According to ωB97X-D3(BJ), gaseous NbHEt4 (name: tetraethylhydridoniobium) has a Hirshfeld charge on the Nb atom of 0.67 e, a Hirshfeld charge on the lone H on the central Nb of -0.13 e, a least positive Hirshfeld charge on one ethyl ligand of -0.17 e and a most positive Hirshfeld charge on one ethyl ligand of -0.09 e.